HSE06 gives a neutral F vacancy (V$_{F}$) in CrF$_{6}$Mg (No. 149) (24-atom simulation cell, with respect to the elemental phases) (remark: doubtful: it includes the strain energy of another functional's geometry) a defect formation energy of 2.42 eV.
PET-OMat-S (machine-learned potential) gives a neutral In-on-Sb antisite in CoNiInSb (Pmma) (32-atom cell, from the pure elements) a defect formation energy of 0.52 eV.